Simulation summary

AM05 gives Cr1 Ga1 [Pm-3m] (uniaxial strain ∥ [111]: -0.8%) a density of states within about 0.4 eV of the Fermi level of 0.976 states/eV per atom and a largest spin moment on one atom of 2.818 μB.
rVV10 gives C₂₀H₂₀F₆O₄PS₁₂ [P-1] a density of states within about 0.4 eV of the Fermi level of 0.068 states/eV per atom.
PBEsol gives Ti3GaN2 [P63/mmc] (at 10 GPa) a density of states within about 0.4 eV of the Fermi level of 0.453 states/eV per atom.
HSE06 gives Ag2 As1 Mn2 S6 [C2/c] a density of states within about 0.4 eV of the Fermi level of 0.212 states/eV per atom and a spin polarisation near the Fermi level of 96.43 %.
LAK gives VNiSi [Pnma] (-3% biaxial strain in the (010) plane) a density of states within about 0.4 eV of the Fermi level of 0.738 states/eV per atom.
r2SCAN gives Ag5Pt5Sn2 [Pmmm] a density of states within about 0.4 eV of the Fermi level of 0.435 states/eV per atom.
HSE06 gives HfTi2PdNi3P4 [Pm] (-1% biaxial strain in the (001) plane) a density of states within about 0.4 eV of the Fermi level of 0.168 states/eV per atom, an energy relative to the unstrained cell of 2.775 meV/atom and a mean in-plane stress, positive in tension of -3.178 GPa.
HSE06 predicts that Cr10 Mn1 W1 [P-1] has a density of states within about 0.4 eV of the Fermi level of 0.496 states/eV per atom.